Calculated properties

LaCuHf2N4 in Cmcm, Sr-on-La substitution, 1/6 substitution by PET-MAD-S 1.6 (machine-learned potential) → substitution energy 1.2 eV
YSc2Rh3 in P4/mmm, Ir-on-Rh substitution (13-fold site), 1/12 substitution by hybrid DFT (HSE06) → substitution energy 0.1 eV
magnesium metavanadate (MgV2O6) in C2/m, P-on-O substitution (5-fold site), 1/36 substitution by DFT-PBEsol → substitution energy 5.3 eV
CoNi3Ge2Si2 in Amm2, Pt-on-Co substitution, 1/4 substitution by N12 → substitution energy 0.1 eV
Hf2S in P63/mmc, Mo substituting for Hf, 1 in 16 by MACE-MPA-0 (machine-learned potential) → substitution energy 1.7 eV
HfWSi2C4 in P3m1, In-on-Si substitution (site 1 of 2), 1/8 substitution by MS0 (remark: doubtful: it includes the strain energy of another functional's geometry) → substitution energy 2.8 eV
Cu2BiInSe4 in I-42m, Cd-on-Bi substitution, 1/4 substitution by MACE-MPA-0 (machine-learned potential) → substitution energy -1.1 eV
Ti5Ge3 in P6_3/mcm, Fe-on-Ti substitution (8-fold site), 1/20 substitution by TM (remark: doubtful: it includes the strain energy of another functional's geometry) → substitution energy 1.1 eV
Cu2ZnSiSTe3 in Cm, Ga-on-Zn substitution, 1/4 substitution by DFT-PBEsol → substitution energy 0.8 eV
YCuSi in P4/nmm, Ga-on-Si substitution, 1/8 substitution by PET-MAD-S 1.6 (machine-learned potential) → substitution energy 0.4 eV
copper(I) tetracyanoborate (CuBC4N4) in P-43m, Hf-on-Cu substitution, 1/4 substitution by hybrid DFT (HSE06) (remark: doubtful: it includes the strain energy of another functional's geometry) → substitution energy 1.1 eV
Au3Sn2Sb2 in C2/m, Ag-on-Au substitution (7-fold site), 1/12 substitution by MS1 (remark: doubtful: it includes the strain energy of another functional's geometry) → substitution energy 0.6 eV